Simulation summary

[r²SCAN] Si (Fd-3m), interstitial Co at the Lomer edge dislocation, Burgers vector 1/2⟨110⟩, line along ⟨110⟩, glide plane (001), core structure: 5/7 ring, one defect per 15.4 Å of line (remark: this method missed its lab check; the crystal between the cell's cores is strongly sheared): binding energy to the dislocation (positive if they attract, charge +1) = 0.30 eV, binding energy to the dislocation (positive if they attract, charge 0) = 0.58 eV